{"formula": "InZnZr₂", "sg": "Pmmm", "xc": "LDA", "formation energy [eV/atom]": -0.3}
{"formula": "SnSrS₃", "sg": "Pnma", "xc": "vdW-DF2", "formation energy [eV/atom]": -1.2}
{"formula": "ZrSc₄Al", "sg": "P4/mmm", "xc": "HSE12s", "density of states within about 0.2 eV of the Fermi level [states/eV per atom]": 0.974}
{"formula": "Al₃Ni₄Nb₂Ge₃", "sg": "I4/mmm", "case": "at 5 GPa", "xc": "PBEsol", "remark": "without LO-TO splitting", "highest zone-center phonon frequency [cm-1]": 346}
{"formula": "Y₂Sr₃O₆", "sg": "I4/mmm", "case": "at the lattice parameters of Sr₃Sc₂O₆", "xc": "HISS+SOC", "theoretical band gap [eV]": 5.2}
{"formula": "GaCsSe₂", "sg": "C2/c", "xc": "mTASK", "hole mass (harmonic mean over directions) [m_e]": 1.803}
{"formula": "HfPtNiGa", "sg": "F-43m", "xc": "PET-OMat-S (machine-learned potential)", "remark": "doubtful: the cell is unstable against strain in DFT", "elastic constant C11 [GPa]": 165.9, "elastic constant C12 [GPa]": 171.9, "elastic constant C44 [GPa]": -98.60}
{"formula": "Ti4N3O", "sg": "Cmmm", "case": "on the lattice of Zr4N3O", "xc": "r²SCAN+SOC", "theoretical band gap [eV]": 0.0}
{"formula": "NiPdSi₂", "sg": "P4/mmm", "xc": "HISS", "theoretical band gap [eV]": 0.0}
{"formula": "Mo₂Nb₂CN₂", "sg": "Imm2", "xc": "HSE06", "density of states within about 0.2 eV of the Fermi level [states/eV per atom]": 0.336}
{"formula": "ZnCo₂Ge₂", "sg": "P3̄m1", "xc": "HSE06", "theoretical band gap [eV]": 0.0}
{"formula": "NbCsF₆", "sg": "R3̄m", "xc": "HSE06", "theoretical smallest direct gap [eV]": 7.778}